First-principles data

crystal  case  theory  remark  result
(203)[010] symmetric tilt GB in C11b-structured MoSi2  -  RPBE  not checked against measurements  grain boundary energy 1.918 J/m²
gaseous GaCl(NH2)2⁺  doublet, cation of: diamidochlorogallium  ωB97X-D3(BJ)  -  lowest integrated Hirshfeld spin density on an amido (NH2) ligand 0.04; highest net Hirshfeld spin carried by any one amido (NH2) ligand 0.93